Computed values

With PBEsol, we obtain for GaAlBAs₃ (space group Cm) a volume of 19.4 Å³ per atom.

Calculations on rock salt InP (-1.5% equibiaxial strain in (001)) with LDA yield a density of states within about 0.2 eV of the Fermi level of 0.507 states/eV per atom, a mean Fermi velocity of 7.737 10⁵ m/s, an energy relative to the unstrained cell of 5.287 meV/atom and a mean in-plane stress, positive in tension of -3.116 GPa.